Calculated properties

compound & symmetry & system & method & remark & result \\
\hline
Mg3Zn11 & Immm & - & r2SCAN meta-GGA & - & formation energy -0.1 eV per atom \\
PbSe$_{2}$Sn & #166 & - & r²SCAN+rVV10 & - & modulus of elasticity in shear 32 GPa; elastic modulus 80 GPa \\
DySe$_{2}$Tl & #166 & - & r2SCAN meta-GGA & 4f moments left out & net magnetization 0.0 Bohr magnetons per atom \\
Mn2CoB2 & Cmmm & - & r2SCAN meta-GGA & - & formation energy -0.4 eV per atom \\
Fe11O12 & P-1 & - & r²SCAN+U & - & OH adsorption free energy 0.39 eV; oxygen evolution overpotential η 0.65 V; ΔG_O* − ΔG_OH* 1.88 eV; absolute difference between 1.6 eV and the free energy change of the OH-to-O step 0.28 eV \\
Ta2Nb5Co6 & R-3m & dilute Mg solute & r2SCAN meta-GGA & - & enthalpy of solution of Mg 0.59 eV; solution energy of Mg referenced to its chemical potential at saturation 0.59 eV; V(cell with one Mg solute) − V(pristine cell) -0.6 Å3 \\
Bi8Ge5O20(CO4) & I-4 & - & r²SCANh & - & calculated energy band gap 4.5 eV \\
CuHfSi & #139 & - & r²SCAN, from the Fermi surface & - & average plasma frequency 4.41 eV \\
Mg2SeS & R-3m & - & HSE06 hybrid DFT & - & calculated lowest direct bandgap 3.71 eV \\
NdPd2Ge & Pnma & (201) surface & r2SCAN meta-GGA & - & work function φ 3.8 eV \\
CuGe$_{2}$N$_{3}$ & #36 & - & r2SCAN meta-GGA & - & net magnetization 0.0 Bohr magnetons per atom \\
MgSr & #221 & - & r2SCAN meta-GGA & - & mass density 2.51 g/cm³; formation energy with respect to competing phases 37 meV atom⁻¹; E$_{coh}$ 1.80 eV per atom; Fermi-level density of states 0.89 per eV per atom \\
La2SbN & P4/nmm & - & HSE06 hybrid DFT & without spin-orbit coupling & calculated energy band gap 0.1 eV \\
Ni$_{2}$ScSi$_{2}$(112) & #139 & non-spin-polarized & r2SCAN meta-GGA & - & surface energy γ 1.9 J/m2 \\
ordered Sb$_{2}$Te$_{1.5}$Se$_{1.5}$ & #8 & - & r²SCAN+rVV10 & - & mass density 6.11 g/cm³; formation energy with respect to competing phases 3 meV atom⁻¹; E$_{coh}$ 2.89 eV per atom \\
CsHgBrCl2 & P4/mmm & - & r2SCAN meta-GGA & - & mass density 5.05 g/cm³; formation energy with respect to competing phases 27 meV atom⁻¹; E$_{coh}$ 2.35 eV per atom; Fermi-level density of states 0.07 per eV per atom \\